Compound  Symmetry  Method  Formation energy [eV/atom]
Sr4ZnO5  No. 2  DFT-r2SCAN  -2.58
Cu2MnHfS4  No. 7  r2SCAN+rVV10  -1.03
NaCl-type CrAs  -  r2SCAN+rVV10  -0.29
V3AlBi  No. 11  r2SCAN+rVV10  -0.13